Q: What does DFT-PBEsol give for TlSbI<sub>4</sub> (Cmmm, #65)?
A: The hole effective mass (harmonic mean over directions) is 0.332 m_e.

Q: What does DFT-PBEsol give for InAl<sub>2</sub>GaPAs<sub>3</sub> (Pm, #6) (+1.5% equibiaxial strain in (001))?
A: The hole effective mass (harmonic mean over directions) is 0.150 m_e and the E<sub>strained</sub> − E<sub>unstrained</sub> is 4.123 meV per atom.

Q: What does DFT-r2SCAN give for Al<sub>4</sub>P<sub>3</sub>As (Amm2, #38) (same cell size and shape as Ga<sub>4</sub>P<sub>3</sub>As)?
A: The hole effective mass (harmonic mean over directions) is 0.331 m_e.

In experiments on SnS (orthorhombic, Pnma), the hole mass is 0.95 m_e (density-of-states).
Task: estimate the revPBE result for TlI-type SnS.
Answer: hole effective mass (harmonic mean over directions) 0.133 m_e

Task: estimate the DFT-PBEsol result for Sc<sub>4</sub>In<sub>3</sub>N<sub>7</sub> (R-3m, #166) (R-3m ordered phase, 14% dissimilar pairs).
Answer: hole effective mass (harmonic mean over directions) 0.418 m_e

Task: estimate the rSCAN result for rock-salt CsH (Fm-3m).
Answer: hole effective mass (harmonic mean over directions) 0.735 m_e

Task: estimate the DFT-PBE result for ScAl<sub>3</sub>O<sub>6</sub> (Cm, #8) (+1% equibiaxial strain in (100)).
Answer: hole effective mass (harmonic mean over directions) 2.646 m_e, E<sub>strained</sub> − E<sub>unstrained</sub> 1.729 meV per atom and avg. in-plane stress (+ = tension) 3.003 GPa

Task: estimate the rSCAN result for Ga<sub>6</sub>Al<sub>2</sub>NP<sub>7</sub> (Pm, #6).
Answer: hole effective mass (harmonic mean over directions) 0.257 m_e